Computed values

PBEsol predicts that CN4Nb4Ti (space group P3m1, trigonal) has a lowest zone-center optical phonon frequency (negative if imaginary) of 96.17 1/cm, a ρab (phonon-limited, 300 K) of 22.74 uOhm cm, a phonon-limited electrical resistivity ρc at room temperature of 299.6 uOhm cm, an electron-phonon coupling constant λ of 0.345 and an electron mean free path (EMFP) at room temperature of 5.424 nm.

AM05 predicts that V4Mo (space group R-3m) (remark: without LO-TO splitting) has a highest-frequency Γ mode without LO–TO splitting of 272 1/cm.

PBEsol predicts that Al2InLaN4 (space group I-4, tetragonal) (remark: doubtful) has a one-third of the trace of the high-frequency dielectric tensor of 7.136 and an orientationally averaged refractive index in the long-wavelength limit of 2.671.

HSEsol gives S6TaV2 (space group R-3, rhombohedral) a maximum local spin moment of 1.485 μ_B.

PBEsol predicts that CrCu3TeSe3 (space group R3m) has a DOS within ~0.4 eV of EF of 0.353 states/eV per atom, a spin polarization near the Fermi level of 88.74 %, a GH of 18.14 GPa, a VRH Young's modulus of 46.87 GPa, a highest Gamma-point phonon wavenumber of the calculated cell of 321.7 1/cm and a maximum local spin moment of 1.296 μ_B.

r²SCAN predicts that MgTiPd2 (space group Immm) has a DOS within ~0.4 eV of EF of 0.785 states/eV per atom and a highest Gamma-point phonon wavenumber of the calculated cell of 299.8 1/cm.

PET-MAD-S 1.6 (machine-learned potential) gives K2RbS4W (space group I-42m, tetragonal) a highest Gamma-point phonon wavenumber of the calculated cell of 420.7 1/cm.

PET-OMAD-S (machine-learned potential) predicts that NbOs3Rh6Ta2 (space group C2/m, monoclinic) has a ΔEf of -0.40 eV per atom.

PET-MAD-S 1.6 (machine-learned potential) predicts that NaGaTe2 (space group P-4m2) has a volume of 34.1 Å³ per atom.

HSE06 gives HgNi (space group Pm-3m) a calculated band gap of 0.00 eV.

r²SCAN gives Cl3Cs2FH2 (space group Fmm2, orthorhombic) (ε_[100] = -1.2%, uniaxial) a lowest zone-center optical phonon frequency (negative if imaginary) of 22.42 1/cm, a one-third of the trace of the high-frequency dielectric tensor of 2.306 and an orientationally averaged refractive index in the long-wavelength limit of 1.518.

r²SCAN gives TiAl3-type InPd3 (at p = 5 GPa) a lowest zone-center optical phonon frequency (negative if imaginary) of 142.0 1/cm.

r²SCAN gives NbReSe2Te2 (space group P3m1, trigonal) a DOS within ~0.2 eV of EF of 0.700 states/eV per atom, a spin polarization near the Fermi level of 13.27 % and a maximum local spin moment of 0.630 μ_B.

vdW-DF-cx gives NiRhScZn (space group F-43m, cubic) a DOS within ~0.2 eV of EF of 0.540 states/eV per atom and a ⟨vF⟩ of 3.460 10⁵ m/s.

HSE06 predicts that orthorhombic LaYO3 (space group Pnma) (-1.2% biaxial strain in the (001) plane) has a calculated lowest direct bandgap of 6.300 eV.

MACE-MPA-0 (machine-learned potential) gives O6Ta2Zn (space group Imm2, orthorhombic) a GH of 70.66 GPa, a VRH Young's modulus of 186.4 GPa, a Poisson's ratio (Voigt–Reuss–Hill average) of 0.319, a polycrystalline longitudinal sound velocity of 5.855 km/s, a vt (polycrystal) of 3.021 km/s and a ΘD (elastic) of 434.2 K.

MACE-MPA-0 (machine-learned potential) gives BiNaSe2 (space group R-3m, rhombohedral) a volume of 27.7 Å³ per atom.

r2SCAN+D3(BJ) gives S5Se3W4 (space group P3m1, trigonal) (at p = 1.5 GPa) a volume change of -2.868 %.

HSE06 predicts that Cd3SeTe2 (space group Cm, monoclinic) has a volume of 33.1 Å³ per atom.

r²SCAN gives AlAs4Ga2Tl (space group I-42m, tetragonal) a ΔEf of -0.36 eV per atom.

HISS predicts that AlCo2Si (space group Fm-3m, cubic) ((110) plane strained biaxially by -0.8%) has a DOS within ~0.2 eV of EF of 0.180 states/eV per atom, a spin polarization near the Fermi level of 23.21 %, a maximum local spin moment of 0.959 μ_B, a strain-induced change in total energy of 2.022 meV atom⁻¹ and an average in-plane stress (σxx + σyy)/2 (tensile > 0) of -3.805 GPa.

PBEsol predicts that Ga2Al2BP5 (space group R3m) (+1.5% biaxial strain in the (10-10) plane, other dimensions held) (remark: doubtful) has a one-third of the trace of the high-frequency dielectric tensor of 9.896 and an orientationally averaged refractive index in the long-wavelength limit of 3.146.

PBEsol predicts that NbRh4Ta3 (space group I4/mmm, tetragonal) has a DOS within ~0.2 eV of EF of 0.767 states/eV per atom, a GH of 95.21 GPa, a VRH Young's modulus of 254.3 GPa, a stiffness matrix element C11 of 421.9 GPa, a stiffness matrix element C12 of 145.0 GPa and a stiffness matrix element C13 of 189.5 GPa.

SCAN predicts that InGaAlBP4 (space group I-4) has a calculated lowest direct bandgap of 1.449 eV.